Calculated properties

Calculations on the W-Mo-Ir-Ag compound WMoIrAg in Pmm2, No. 25 with DFT (LDA) yield an E_form of 0.1 eV per atom.